Simulation summary

PBEsol run on silicon carbide (SiC) [F4̄3m], under equibiaxial tensile strain in the (111) plane, relaxed along the normal finished: mean in-plane true stress (at 0.8% biaxial strain) = 4.60 GPa, mean in-plane true stress (at 2% biaxial strain) = 10.9 GPa, mean in-plane true stress (at 4% biaxial strain) = 19.9 GPa, mean in-plane true stress (at 6% biaxial strain) = 27.3 GPa, mean in-plane true stress (at 8% biaxial strain) = 33.3 GPa, mean in-plane true stress (at 10% biaxial strain) = 37.9 GPa
RPBE + harmonic transition-state theory on rescaled r2SCAN geometries and vibrations run on zirconium carbide (ZrC) [Fm3̄m], O interstitial migration, resting configuration: O substitutes for C and expels it, in O₂ gas at 1 bar, ideal dilute solution without compound formation (remark: not checked against measurements; reaching this path from the most stable site may cost more; beyond the dilute limit, so only a formal value) finished: log10 of the permeability in atoms/(m s) (100 °C) = -2.3, log10 of the permeability in atoms/(m s) (400 °C) = 6.7, log10 of the permeability in atoms/(m s) (800 °C) = 11.0